DFT results

transition-state theory on optB88-vdW//r2SCAN+rVV10 predicts that the reaction C-H* + RuO4 → C-(RuO4·H)* on a-SiO2 (4.1 Si-CH3/nm²) (surface cell area 1.45 nm², p = 10 Pa) (remark: r2SCAN+rVV10 missed its lab check on sticking probabilities; a lower, reacted state exists; may include the release of crowding strain; one patch of a glass that a learned potential made; the product can fall back, so it assumes a further step that takes 1 s; the slab may have a lower form) has a log10(r_net / s⁻¹) per site at 150 °C, competing reactions neglected of -8.4, a log10(r_net / s⁻¹) per site at 250 °C, competing reactions neglected of -6.7, a log10(r_net / s⁻¹) per site at 350 °C, competing reactions neglected of -5.9 and a log10(r_net / s⁻¹) per site at 450 °C, competing reactions neglected of -6.5.